First-principles data

1. RuCp2 adsorbed on α-cristobalite SiO2(101) with 2.4 OSiMe3 and 2.4 OH per nm², coverage 0.61 per nm², intact: r2SCAN+rVV10 (remark: one of several forms of this termination) shortest nonbonded Ru···H distance between adsorbate Ru and surface H 3.15 Å
2. tricarbonyl(1,3-cyclohexadiene)ruthenium adsorbed on hydroxylated α-Al2O3(0001), with 15.3 bridging OH per nm², coverage 0.73 per nm², intact: r2SCAN+rVV10 shortest nonbonded Ru···H distance between adsorbate Ru and surface H 2.98 Å, largest Ru-C bond length change, adsorbed minus free molecule 0.019 Å
3. RuCp2 adsorbed on Si(100)-(2×1), with one H on each dimer atom, coverage 0.85 per nm², intact: r2SCAN+rVV10 shortest nonbonded Ru···H distance between adsorbate Ru and surface H 3.24 Å
4. RuCpEt(CO)2 adsorbed on Si0.5Ge0.5(100)-(2×1), with one H on each dimer atom, coverage 0.82 per nm², intact: r2SCAN+rVV10 (remark: one random arrangement of the alloy) shortest nonbonded Ru···H distance between adsorbate Ru and surface H 3.17 Å